Simulation summary

r2SCAN+rVV10 predicts that a neutral Co-site vacancy (VCo) in CoNiO₆Y₂ (space group R3̄) (40-atom supercell, referenced to the pure elements) (remark: doubtful: it includes the strain energy of another functional's geometry) has a defect formation energy of 3.6 eV.
DFT-r2SCAN gives a neutral Co-site vacancy (VCo) (site 2 of 4) in Co₈TaTi₃ (space group R3m) (36-atom supercell, referenced to the pure elements) (remark: doubtful) a defect formation energy of 2.0 eV.